Formula  Symmetry  System  lab value  Functional  Remark  Result
NiCu₅Al₆  Cmmm, no. 65  (010) surface plane, film thickness 12.3 Å  -  r2SCAN+rVV10  doubtful: the k-mesh, or the interpolation on it, may be too coarse  E_vac − EF 4.68 eV
MoN  P63/mmc  Na substituting for Mo (site 1 of 2), 6.25% Na  -  DFT (LDA)  -  near-Fermi-level density of states (DOS, window half-width ≈ 0.4 eV) 0.380 states/eV per atom
Sc₂NiAl  P4/mmm, no. 123  (110) surface plane, film thickness 11.3 Å  -  HSEsol  -  E_vac − EF 3.79 eV
antifluorite Mg₂Si  -  selenium substituting for silicon, substitution level 1/16  undoped Mg2Si (Fm-3m): band gap 0.78 eV (0 K)  DFT-HSE06  -  calculated largest gap near EF 0.328 eV; calculated E_LUMO − E_HOMO 0.000 eV
La2GaN3  C2/c  (001) surface, 17.8 Å film  -  DFT (LDA)  -  electron affinity (EA) 2.65 eV
AuAg₈  -  (110) film, slab thickness ca. 12 Å, Miller indices {100} in the underlying cubic lattice, Cd substitution at the outermost Ag positions  -  DFT-HSE06  -  calculated E_gap 0.00 eV
chalcostibite CuSbS₂  -  silver substituting for antimony, substitution level 1/8  -  DFT-r2SCAN  -  substitutional energy 0.93 eV
LaNi2GeN  Cmcm  (100) surface, 3.7 Å film  -  SG4  doubtful: it includes the strain energy of another functional's geometry  surface energy per unit area 1.49 J/m^2
CaTi₂O₄  Cmcm, no. 63  chlorine substituting for oxygen (next to 2 Ca and 3 Ti), substitution level 1/24  -  DFT-r2SCAN  -  substitutional energy 4.85 eV
BaSrCu3O5  Amm2  -  -  DFT (LDA)  -  near-Fermi-level density of states (DOS, window half-width ≈ 0.4 eV) 0.327 states/eV per atom
YSc₂ZrSb₂  I4mm, no. 107  (100) surface plane, film thickness 8.3 Å  -  DFT-r2SCAN  -  mean nearest-neighbour distance 2.984 Å; separation of the film's two opposite outermost atomic planes 6.920 Å; minimum atomic pair distance r_min 2.926 Å
ScCuSSe  C2/m, no. 12  (001) surface plane, film thickness 11.7 Å  -  DFT-HSE06  -  mean nearest-neighbour distance 2.423 Å; separation of the film's two opposite outermost atomic planes 9.662 Å; minimum atomic pair distance r_min 2.356 Å
pilsenite (Bi₄Te₃)  R3̄m, no. 166  silver substituting for bismuth (6-fold site), substitution level 1/16  -  SOGGA  -  substitutional energy 0.75 eV
Al₂BP₃  Imm2, no. 44  (100) surface plane, film thickness 5.4 Å  -  DFT-HSE06  -  surface energy per unit area 1.06 J/m^2
TaRuPt4  F-43m  -  -  HSE03  -  near-Fermi-level density of states (DOS, window half-width ≈ 0.4 eV) 0.520 states/eV per atom; near-EF spin polarization -30.24 %; maximum spin magnetic moment on a single atom 1.940 Bohr magnetons
La₂TaN₃O  Immm, no. 71  -  -  DFT-r2SCAN  -  calculated smallest valence-to-conduction band gap at the same k-point 0.669 eV
CoPtNi₆  P6̄m2, no. 187  neutral platinum-on-nickel antisite defect (site 2 of 2), 24-atom host supercell, chemical potentials taken from the elemental phases  -  DFT-r2SCAN  -  E_f -0.02 eV
Sr₆In₂NF  Fm3̄m, no. 225  -  -  DFT-r2SCAN  -  a 10.58 Å
WGeAs  C2/m, no. 12  neutral interstitial nitrogen, 36-site supercell  -  r2SCAN+D3(BJ)  -  calculated E_LUMO − E_HOMO 0.000 eV
La₂RhPtP₂  P3m1, no. 156  neutral rhodium-on-phosphorus antisite defect (next to 3 Rh), 54-site supercell  -  DFT-PBEsol  -  near-Fermi-level density of states (DOS, window half-width ≈ 0.4 eV) 0.500 states/eV per atom
TiAu2Al  P4/mmm  (110) surface, 8.6 Å film  -  DFT (LDA)  doubtful: it includes the strain energy of another functional's geometry  surface energy per unit area 1.44 J/m^2
ZrAuCu  -  (100) film, approximately 8 Å thick, with Ag on the outermost Au sites  -  DFT-PBEsol  -  mean nearest-neighbour distance 2.691 Å; separation of the outermost nuclei along the surface normal 6.938 Å; nearest-neighbor distance between a substituted site and the rest of the film 2.761 Å
La₂PdAgGe₂  P6̄m2, no. 187  neutral interstitial nitrogen, 24-site supercell  -  optB88-vdW  -  near-Fermi-level density of states (DOS, window half-width ≈ 0.4 eV) 0.576 states/eV per atom
delta′-NbN  P63/mmc  Re substituting for Nb, 1 in 18  -  r2SCAN+SOC  -  near-Fermi-level density of states (DOS, window half-width ≈ 0.4 eV) 0.159 states/eV per atom